Computed values

monoclinic HfO₂, Os substituting for Hf, total magnetization (μB): 2 for q = +2, 3 for q = +1; HSE06 (remark: a lower electronic state was found; the carrier changes its orbital on the way; the host also self-traps holes; from an extrapolated curve; such barriers missed their lab check, and real ones can be far lower); height of the crossing point above the initial-state minimum in the configuration coordinate diagram, hole capture at q = +1: 0.00 eV